{"formula": "fivefold site of ScF₃(100)", "case": "reaction Sc* + 3 F* + CO(g) → Sc vacancy + ScF3(CO)(g) at a top Sc atom (originally bonded to 5 F), 1.62 nm^2 surface supercell", "xc": "rev-vdW-DF2//r²SCAN+rVV10", "remark": "not checked against measurements; the vacancy's form may be peculiar to r2SCAN+rVV10", "energy of the overall reaction per atom removed [eV]": 4.46}
{"formula": "bare (010) surface of β-Ga₂O₃", "case": "reaction Ga* + 3 Hacnac(g) → Ga vacancy holding 3 H + Ga(acnac)3(g) (acnac = 4-iminopent-2-en-2-olate) at a top Ga atom (originally bonded to 3 O), 1.37 nm^2 surface supercell", "xc": "HSE06-D3(BJ)//r²SCAN+rVV10", "remark": "r2SCAN+rVV10 missed its lab check on which materials etch; the surface is metastable, as it has a lower form", "energy of the overall reaction per atom removed [eV]": -3.39}
{"formula": "MgF2(110)", "case": "reaction Mg* + 2 F* + HI(g) → Mg vacancy + MgFI(g) + HF(g) at a top Mg atom (originally bonded to 5 F), 1.58 nm² cell", "xc": "HSE06-D3(BJ)//r²SCAN+rVV10", "remark": "r2SCAN+rVV10 missed its lab check on which materials etch", "energy of the overall reaction per atom removed [eV]": 5.57}
{"formula": "α-AlF3(01-12) at its fivefold site", "case": "reaction Al* + 3 F* + 2 Al(CH3)3(g) → Al vacancy + 3 AlF(CH3)2(g) at a top Al atom (originally bonded to 5 F), 1.92 nm² cell", "xc": "RPBE//r²SCAN+rVV10", "remark": "r2SCAN+rVV10 missed its lab check on which materials etch", "energy of the overall reaction per atom removed [eV]": 2.66}
{"formula": "chlorinated monoclinic HfO2(-111), with 9.2 Cl per nm²", "case": "reaction Hf* + 4 Cl* + 2 Hdmae(g) → Hf vacancy + HfCl2(dmae)2(g) + 2 HCl(g) (dmae = 2-dimethylaminoethoxide) at a top Hf atom (originally bonded to 4 O and 3 Cl), 1.31 nm² cell", "xc": "r²SCAN+rVV10", "remark": "this method missed its lab check on which materials etch; includes the strain of a crowded layer; may include a rearrangement of the surface", "energy of the overall reaction per atom removed [eV]": 0.70}
{"formula": "bulk ZrF4", "sg": "C2/c", "case": "etch reaction ZrF4(s) + 4 NH3(g) → Zr(NH2)4(g) + 4 HF(g)", "xc": "RPBE//r²SCAN+rVV10", "remark": "only r2SCAN+rVV10 has a lab check's verdict", "energy of the overall reaction per atom removed [eV]": 5.66}
{"formula": "bulk LaF3", "sg": "P-3c1", "case": "etch reaction LaF3(s) + 3 HI(g) → LaI3(g) + 3 HF(g)", "xc": "rev-vdW-DF2//r²SCAN+rVV10", "remark": "only r2SCAN+rVV10 has a lab check's verdict", "energy of the overall reaction per atom removed [eV]": 4.46}
{"formula": "fluorinated alpha-Al₂O₃(0001), 15.3 F/nm²", "case": "reaction Al* + 3 F* + 2 H2O(g) → Al vacancy + AlF(OH)2(g) + 2 HF(g) at a top Al atom (originally bonded to 3 O and 3 F), 1.37 nm^2 surface supercell", "xc": "rev-vdW-DF2//r²SCAN+rVV10", "remark": "r2SCAN+rVV10 missed its lab check on which materials etch", "energy of the overall reaction per atom removed [eV]": 4.92}